Calculated properties

* MgFe6Ge4 (R-3m): r2SCAN magnetic moment 1.39 μ_B/atom
* rock-salt AmP, (110) slab, thickness t = 11.9 Å: HSEsol magnetic moment 3.00 μ_B/atom
* Ta5W4Zn, (101)-oriented film, thickness ≈ 13 Å, indexed as {510} in the underlying cubic cell, V substituted for the outermost Ta: r2SCAN magnetic moment 0.13 μ_B/atom
* BaCoF6 (R-3m), (11-20) slab, thickness t = 7.3 Å: r2SCAN+rVV10 magnetic moment 0.62 μ_B/atom
* NpPd2Ge2 (I4/mmm), (100) slab, thickness t = 4.1 Å: HSE06 magnetic moment 0.84 μ_B/atom
* FeNb2Te6 (C2/m): rVV10 magnetic moment 0.26 μ_B/atom
* CoPt4Ni (P4/mmm): r2SCAN+rVV10 magnetic moment 0.76 μ_B/atom
* Co2NiPtCu6 (Pm): r2SCAN+rVV10 magnetic moment 0.35 μ_B/atom
* Co3PtNi2 (C2/m), (110) slab, thickness t = 9.7 Å: HSE06 magnetic moment 1.37 μ_B/atom
* IrIn2O6 (P4_2/mnm), (001) slab, thickness t = 14.7 Å: HSE06 magnetic moment 0.26 μ_B/atom
* MnPt5 (C2/m): OFR2 (remark: not the ground state) magnetic moment 0.72 μ_B/atom
* GdNi4Ge (Cmmm): HSE06 magnetic moment 1.04 μ_B/atom
* CaNi2O5 (Pmmn), (100) slab, thickness t = 8.9 Å: N12 (remark: doubtful: the cells may be in different spin or electronic states, so their differences needn't come from the stated change) magnetic moment 0.15 μ_B/atom
* FePt2Ni (C2/m): rev-vdW-DF2 magnetic moment 1.17 μ_B/atom
* TiVO4 (C222_1): WC magnetic moment 0.16 μ_B/atom
* ZrVN2 (P4/mmm): r2SCAN magnetic moment 0.54 μ_B/atom
* Co3Ni2O8 (C2/m): HSE06 magnetic moment 0.38 μ_B/atom
* TaMn2S6 (C2/m), ultrathin sheet, 1-layer: rVV10 (remark: doubtful: the k-mesh, or the interpolation on it, may be too coarse) magnetic moment 0.58 μ_B/atom
* SrCaIrGaO6 (Cm): PBEsol magnetic moment 0.17 μ_B/atom
* V2Ni3 (Cmcm): r2SCAN magnetic moment 0.40 μ_B/atom
* MnNi2 (I4_1/amd), (001) slab, thickness t = 16.2 Å: PBEsol magnetic moment 1.45 μ_B/atom
* o-ErMnO3: PBEsol magnetic moment 1.25 μ_B/atom
* FeNi2 (Cmcm), (001) surface, 5.2 Å film: HSE06 (remark: doubtful: the cells may be in different spin or electronic states, so their differences needn't come from the stated change) magnetic moment 1.62 μ_B/atom
* CuGeO3 (C2/m): rVV10 (remark: not the ground state) magnetic moment 0.20 μ_B/atom
* MnWFeB2 (Cmmm): r2SCAN magnetic moment 0.81 μ_B/atom
* Ba3NiS4 (R-3c): HSE06 magnetic moment 0.25 μ_B/atom
* orthorhombic perovskite ScCrO3, (001) slab, thickness t = 10.0 Å: PBEsol (remark: not the ground state) magnetic moment 0.60 μ_B/atom
* Ti6GaN, (11-20) film, about 12 Å thick (on the ordered crystal's own axes), with Sn for the outermost Ti: PBEsol magnetic moment 0.10 μ_B/atom
* ScVFe2 (P4/mmm), (110) slab, thickness t = 4.1 Å: WC (remark: doubtful) magnetic moment 0.38 μ_B/atom
* BaMnCoP2 (I-4m2), (100) slab, thickness t = 3.8 Å: r2SCAN magnetic moment 1.05 μ_B/atom
* Fe5Pt (R-3m), (11-20) slab, thickness t = 7.7 Å: HSE06 (remark: not the ground state) magnetic moment 2.67 μ_B/atom
* RhNiCu2 (I-4m2): LDA magnetic moment 0.14 μ_B/atom